Compound & Space group & System & Method & Remark & Result \\
\hline
Al2MgS4 & Pnma & - & r2SCAN+rVV10 & - & crystallographic density D_x 2.58 g/cm³; signed distance to the hull of all other phases (positive above) -28 meV/atom; E_coh 4.50 eV/atom \\
K3Cu3P2 & R-3m & - & r2SCAN+rVV10 & - & formation enthalpy -0.4 eV/atom \\
(001)-oriented ZnCs2Br4 surface & Pnma & - & r2SCAN+rVV10 & - & ionization energy 6.0 eV \\
(101)-oriented Be16Zn15MgTe32 surface & I-4m2 & - & r²SCAN & may be polar & specific surface energy 0.7 J m⁻² \\
Sn8Zn4Cd3VSb16 & P1 & - & r2SCAN+rVV10 & the magnetic order is undecided & maximum local magnetic moment 2.41 μ_B; magnetisation μ_0M 0.03 T; min(E_non-FM) − E_FM 1 meV per magnetic atom \\
Ti4MgN5 & Immm & - & r²SCAN & - & adsorption energy E_ads of H at the r2SCAN level 0.25 eV; DFT-r2SCAN OH adsorption energy -0.969 eV; atomic hydrogen adsorption energy minus OH adsorption energy from the r²SCAN meta-GGA 1.22 eV \\
(110)-oriented Pd5Ti3 surface & P4/mmm & - & r²SCAN & - & adsorption energy E_ads of H at the r2SCAN level -0.76 eV; adsorption energy E_ads of S at the r2SCAN level -2.884 eV; r²SCAN adsorption energy difference ΔE_H* − ΔE_S* 2.12 eV \\
Zn2Pt3Mg3 & P63/mcm & - & r²SCAN & - & computed band gap 0.0 eV \\
Sc6C3Se2 & C2/m & - & r²SCAN & the magnetic order is undecided & maximum local magnetic moment 0.04 μ_B; magnetisation μ_0M 0.06 T; magnitude of the spin polarisation P at the Fermi energy 19 % \\
CdLi2Cl4 & Imma & - & r²SCAN & - & formation enthalpy -1.8 eV/atom \\
RuBe4Zn & F-43m & - & r²SCAN & - & bulk elastic modulus 167 GPa \\
(0001)-oriented FeBa3N3 surface & P63/m & - & r²SCAN & - & ionization energy 2.3 eV \\
KU3O9 & P6/mmm & - & HSE & - & computed band gap 0.0 eV \\
Ti20BiBa7O36 & P1 & - & r2SCAN+U & - & formation enthalpy -3.0 eV/atom \\
Al2GeTe & I-42d & - & r2SCANh & - & computed smallest direct band-gap energy E_g,dir 1.77 eV; computed band gap in the presence of spin-orbit coupling 1.62 eV; crystallographic density D_x 3.97 g/cm³; signed distance to the hull of all other phases (positive above) -10 meV/atom \\
Zn15Hf16WO48 & P1 & - & r²SCAN & - & atomic volume 12 Å³ per atom \\
(201)-oriented CuY4Te3 surface & Cmmm & - & r2SCAN+rVV10 & - & vacuum work function 3.2 eV \\
AlCuTi & Amm2 & - & r²SCAN & - & atomic volume 14 Å³ per atom \\
Hf2NbC2 & C2/c & (10-1) surface & RPBE & - & ΔE_O (RPBE) -2.893 eV \\
La3AlO6 & Cmc21 & - & Slack's formula on r2SCAN's elastic constants & - & Slack-model lattice thermal conductivity κ_L at room temperature 2.9 W/m-K \\
BeZn2Te3 & Cc & - & r2SCAN+rVV10 & - & G 30 GPa; Young's modulus 76 GPa \\
Zr16Bi15SbO56 & R-3m & - & r²SCAN & - & magnetic moment per atom 0.0 μ_B/atom \\
(10-11)-oriented Sn2AuNi surface & P-3m1 & nonmagnetic calculation & r²SCAN & - & specific surface energy 1.1 J m⁻² \\
AlGaAsP & R3m & - & r2SCAN+rVV10 & - & crystallographic density D_x 3.93 g/cm³; signed distance to the hull of all other phases (positive above) 32 meV/atom; E_coh 3.90 eV/atom \\